The etch step (*O)3Zr(OH) + HCl(g) → (*O)3ZrCl + H2O(g) (HCl replacing OH; Zr in place of the reacting Si atom) on α-cristobalite SiO2(101) with 4.9 single silanols per nm² (1.63 nm² cell) was studied in HSE06-D3(BJ)//r2SCAN+rVV10 with a ωB97M-V cluster correction (remark: r2SCAN+rVV10 missed its lab check on barriers; a higher saddle may lie on the way; the saddle covers only a later part of the step; the saddle may be that of another motion), where its reaction barrier relative to the initial structure of the pathway equals 0.37 eV, its saddle-point energy relative to the separated-reactant asymptote equals -0.91 eV and its overall reaction barrier, taken as the greatest climb from any state to a later one on the energy profile including desorption equals 0.87 eV.
The etch step (*Si)(*SiH)2SiH + HF(g) + HF(g) → (*Si)(*SiH)2SiF + HF(g) + H2(g) (HF replacing H, with a second HF as the proton's relay) on H/Si(110) at a coverage of one H on every top-layer Si atom (simulation box with 1.25 nm² in-plane area) was studied in rev-vdW-DF2//r2SCAN+rVV10 (remark: r2SCAN+rVV10 missed its lab check on barriers), where its activation energy from the adsorbed state equals 1.15 eV, its saddle-point energy relative to the separated-reactant asymptote equals 0.67 eV and its E(TS) − E(adsorbed products) equals 1.98 eV.
The reaction AsH3(g) → AsH2* + H* (dissociative adsorption) at the two atoms of one dimer (bare Ge and bare Ge) on adsorbate-free Si(001)-(2×1) surface whose three outermost layers are germanium (slab model with a 2.36 nm² lateral cell) was studied in RPBE//r2SCAN+rVV10 (remark: r2SCAN+rVV10 missed its lab check on barriers), where its activation energy from the adsorbed state equals 0.78 eV, its ΔETS with reactants at infinite separation as reference equals 0.61 eV and its reverse barrier height Eb,rev equals 1.54 eV.
Within RPBE//r2SCAN+rVV10, the reaction N-H* + ZrCp(NMe2)3 → N-Zr(C5H5)(NMe2)2* + HNMe2 (first ligand exchange) on β-phase Si3N4(0001) with surface group densities of 6.0 nm⁻² (NH2) and 6.0 nm⁻² (NH) (slab model with a 1.50 nm² lateral cell) (remark: r2SCAN+rVV10 missed its lab check on barriers) is found to have an activation energy from the adsorbed state of 1.95 eV, a ΔETS with reactants at infinite separation as reference of 2.45 eV and a reverse activation barrier measured from the adsorbed final state of 0.12 eV.